Computed values

- C18H16O2 (P21/c): r²SCAN+rVV10 mean electron mass 2.10 electron masses
- C6H6I2N2O (No. 2): r²SCAN+rVV10 mean electron mass 3.90 electron masses
- Na3NpSb2Se6 (C2/m): r²SCAN+rVV10 mean electron mass 0.70 electron masses
- RaV2O5 (No. 59): r²SCAN+U mean electron mass 3.30 electron masses
- LiAc(CO3)2 (No. 15): r2SCAN mean electron mass 2.80 electron masses
- CuS2Cl (No. 14): r²SCAN+rVV10 mean electron mass 1.60 electron masses
- CoSnBr6 (No. 15): r²SCAN+U+rVV10 mean electron mass 3.00 electron masses
- Ag2TiI6O18 (R-3): r2SCAN mean electron mass 2.30 electron masses